Simulation summary

At the HSE06 hybrid DFT level, Ba3Al3N5 (P213) shows a calculated E_g of 1.95 eV.

According to HSE06 hybrid DFT, triclinic cesium magnesium aluminum telluride (CsMg6Al5Te14) (P1, #1) has a calculated minimum direct band gap of 2.98 eV.

According to r2SCAN, from the elastic constants, BeB2S4 (I-4) has a longitudinal sound velocity v_l (polycrystalline average) of 8.68 km/s, a S-wave velocity V_S of the polycrystalline aggregate of 5.40 km/s and a Debye temperature (T_D) derived from the elastic tensor of 727 K.

At the r2SCAN meta-GGA level, tetragonal BaSr2GaO4F (I4/mcm, #140) shows a modulus of elasticity in shear of 58 GPa and an elastic modulus (E) of 146 GPa.

At the r2SCAN meta-GGA level, monoclinic CaMg5Ta2O2N6 (Pc, #7) (NM calculation) shows a mean atomic volume of 10.6 Å^3/atom.

At the r2SCAN meta-GGA level, a (11-20)-oriented trigonal intermetallic FeCoAl surface (P3m1, #156) shows a surface energy per unit area of 2.18 J m⁻².

At the r2SCAN meta-GGA level, Sc3TiB8 (Fmmm) shows an incompressibility of 210 GPa.

According to r2SCAN+rVV10, In6Ga4Te25 (C2/m) has an incompressibility of 20 GPa.

According to HSE06 hybrid DFT, orthorhombic strontium stannate (SrSnO3) (Cmcm, #63) has a ΔH_f of -2.21 eV/atom.

According to r2SCAN+rVV10, a (110)-oriented triclinic ZrF4·3H2O surface (P-1, #2) has a surface energy per unit area of 0.37 J m⁻².

According to r2SCANh, cubic actinium arsenide (AcAs) (Fm-3m, #225) has a ΔH_f of -1.85 eV/atom.

At the r2SCAN+rVV10 level, orthorhombic Ba2OSe (Pmmn, #59) shows a ΔH_f of -2.59 eV/atom.

At the r2SCAN meta-GGA level, tetragonal intermetallic Ni2Pd3 (P4/m, #83) shows a ρ_calc of 10.85 g/cc, a signed distance to the hull of all other phases (positive above) of 51 meV atom⁻¹, an energy of cohesion of 4.29 eV/atom and a N(E_F) of 1.22 per eV per atom.

At the HSE06 hybrid DFT level, trigonal calcium bismuth telluride (Ca2Bi2Te5) (P-3m1, #164) shows a calculated E_g of 1.31 eV.

At the r2SCAN+U level, rhombohedral WBO3 (R-3c, #167) shows an incompressibility of 197 GPa.

According to r2SCAN meta-GGA, Sn2O (R-3m) has a net spin moment of 0.00 μB/atom.

According to r2SCAN meta-GGA, tetragonal Cd2Si3Se8 (P-4, #81) has a ΔH_f of -0.57 eV/atom.

According to r2SCAN meta-GGA, Mg3Zr8N11 (R-3m) has an e-ph-limited resistivity at 300 K, minimised over current direction of 37.83 micro-ohm cm, an electrical resistivity anisotropy ratio (max/min) of 42.52, a Ziman resistivity ρ_e-ph at T = 77 K (r²SCAN) of 5.57 micro-ohm cm, a phonon-limited (1/ρ)(dρ/dT) at T = 300 K from r2SCAN of 0.422 % per K, a Drude relaxation time at 300 K (r2SCAN) of 4.8 fs and a r2SCAN plasma frequency of 4.28 eV.

According to HSE06 hybrid DFT, orthorhombic LaSiP3 (Pna2_1, #33) has a calculated minimum direct band gap of 1.13 eV.

At the r2SCAN with independent particles and HSE06's gap level, hexagonal lanthanum beryllium titanium sulfide (La3BeTiS7) (P6_3, #173) shows an IPA optical dielectric constant of 7.08, a theoretical maximum solar cell efficiency for a film 30 nm thick of 12.1 % and an optical absorption coefficient α at 589 nm of 2.40 per μm.

According to the Bethe-Salpeter equation (on r2SCAN's bands), (NH4)2K10LiZn6RhF28 (P1) has a S_1 exciton binding energy (BSE) of 4.206 eV and a singlet–triplet exchange splitting of the lowest exciton of 598.6 meV.

According to Boltzmann equation in PET-MAD, on a structure that the potential relaxed and DFT didn't, LaMgIO6 (P312) (temperature: 300) has a MLIP-BTE ⟨κ_lat⟩ at 300 K of 7.23 W/m-K, a lattice contribution to the thermal conductivity at 300 K, maximum over all directions (Boltzmann transport, machine-learnt potential) of 7.52 W/m-K, a κ_L along the lowest-κ direction at 300 K (MLIP, BTE) of 6.63 W/m-K, a max/min LTC anisotropy at 300 K (MLIP-BTE) of 1.13, a directionally averaged lattice thermal conductivity κ_L of the isotopically pure crystal at 300 K from the phonon BTE with an ML potential of 7.25 W/m-K and a mode-averaged relative phonon linewidth ⟨Γ/ω⟩ (MLFF + BTE, 300 K) of 1.31 %.

Experimentally, LaTaO4 (layered perovskite) has a linear thermal expansion coefficient of 5.33 10⁻⁶/K (dilatometry). At the r2SCAN, quasi-harmonic to first order level, monoclinic lanthanum tantalate (LaTaO4) (P2/c, #13) shows an α_c (300 K, r²SCAN) of 5.6 ppm/K.

According to r2SCAN meta-GGA, trigonal strontium magnesium phosphide (SrMg5P4) (P-3m1, #164) has a lattice thermal conductivity along the a axis at 300 K from the Boltzmann transport equation with r2SCAN of 2.44 W/m-K, a lattice thermal conductivity along the b axis at 300 K (BTE, r2SCAN) of 2.44 W/m-K, a κ_L along c at 300 K (r2SCAN-BTE) of 2.13 W/m-K, a κ-weighted median phonon MFP (r2SCAN, BTE, 300 K) of 12.5 nm, an average lattice thermal conductivity κ_L at 300 K without isotope scattering (Boltzmann transport equation, r2SCAN) of 2.36 W/m-K and a four-phonon contribution to the total scattering rate of heat-carrying phonons at 300 K (BTE, r2SCAN) of 14.2 %.